formula & symmetry & theory & result \\
\hline
hexagonal Ti$_{4}$S$_{5}$ & P6$_{3}$/mmc & r²SCAN+rVV10 & V/N 16.2 Å³/atom \\
trigonal Mn$_{4}$Se$_{3}$Br$_{2}$ & P$\bar{3}$m1 & r²SCAN+rVV10 & calculated direct band gap 2.27 eV \\
In2VO4(AsO4) & Pmma & r2SCAN & magnetization M 0.00 μ_B/atom \\
rhombohedral Th$_{2}$CBi$_{2}$ (0001) surface & R$\bar{3}$m & r²SCAN+rVV10 & vacuum work function 4.94 eV \\
orthorhombic Na$_{2}$NiO$_{3}$ & Fddd & r²SCAN+U & shear modulus 82 GPa; E 200 GPa \\
orthorhombic GaCr$_{2}$O$_{5}$ & Cmcm & r²SCAN+rVV10 & heat of formation -2.21 eV/atom \\
hexagonal La$_{3}$Y$_{2}$Ge$_{3}$ & P6$_{3}$/mcm & r2SCAN & mass density 5.95 g/cc; cohesive energy (E$_{coh}$) 4.79 eV/atom; density of states at the Fermi level 0.605 per eV per atom \\
triclinic KNaSb(AsF$_{6}$)F$_{4}$ & P1 & r²SCAN+rVV10 & mass density 3.52 g/cc; ΔE vs. competing phases 46 meV atom⁻¹; cohesive energy (E$_{coh}$) 3.86 eV/atom \\